Calculated properties

Compound, Symmetry, Case, Functional, Vacuum work function [eV]
NiAuBi2, P-3m1, "(10-10) surface, ending in Bi over NiAu", r²SCAN, 4.21
B2 CoAl, Pm-3m, "(100) surface, ending in half a plane of Al over Co", r²SCAN, 4.36
La5RuTe2, Pbam, "(100) surface, ending in La over La and Te", r²SCAN+rVV10, 2.74
MgZn2-type NdRe2 (10-11), -, "top layer NdRe, then Nd", r²SCAN, 2.69
Ti3GaC (021), "Cmcm, orthorhombic", "top layer Ga, then a half-occupied layer of Ti and C", r²SCAN, 4.29
Sc3HfAl8 (01-12), "R3m, rhombohedral", "top layer 6 Al, then ScHf", r²SCAN, 4.30
BiAlS2 (20-1), "C2/c, monoclinic", "top layer a half-occupied layer of Bi, then S", r²SCAN, 4.58
lanthanum aluminum germanide (001), "I4_1md, tetragonal", "top layer Ge, then La", r²SCAN, 4.63
Zr6CuAs2 (11-20), "P-62m, hexagonal", "top layer Zr, then 2 Zr", r²SCAN, 3.76
CaLa2Ag3 (001), "P4/mmm, tetragonal", "top layer Ca, then Ag", r²SCAN, 3.06
LaMg11Ag, C2/m, "(110) surface, ending in Mg over Mg and Mg3Ag", r²SCAN, 3.60
LuCr4Al8 (101), "I4/mmm, tetragonal", "top layer Al, then Al and Cr2Al2", r²SCAN, 4.36
La2MnPt3Si4, P-4m2, "(001) surface, ending in Si over MnPt, Si and La", r²SCAN, 4.85
Sr4Ir6O19 (110), "I23, cubic", "top layer 0.5 Sr (out of SrO2), then IrO2, 3 O, 2 Ir, 3 O, IrO2, SrO2 and Ir", r²SCAN, 5.34
Cu2HgGeSe3S, Cm, "(11-1) surface, ending in Hg over Se", r²SCAN, 5.48
InSb2Te4, R-3m, "(0001) surface, ending in Te over Sb", r²SCAN+rVV10, 4.66
ScRu6P4, P-6m2, "(20-21) surface, ending in P over 2 P", r²SCAN, 4.60
C15 HoPt2 (110), -, "top layer Pt, then HoPt", r²SCAN, 4.37
Sr6Zn2N, P21/c, "(10-2) surface, ending in Sr over Sr and Zn", r²SCAN, 2.81
ScPt2Si (001), "Cmcm, orthorhombic", "top layer Pt, then Pt", r²SCAN, 4.64
Ni8Ge (100), "I4/mmm, tetragonal", "top layer a half-occupied layer of Ni2Ge, then 3 Ni", r²SCAN, 4.60
ScCo6Ge6 (10-10), "P-62m, hexagonal", "top layer ScCo2Ge2, then 2 Ge", r²SCAN, 4.16
Gd2Au5Al10Si2, I4/mmm, "(105) surface, ending in Gd over Al", r²SCAN, 3.91
TiTaC2 (001), "P4/mmm, tetragonal", "top layer TaC, then TiC", r²SCAN, 3.51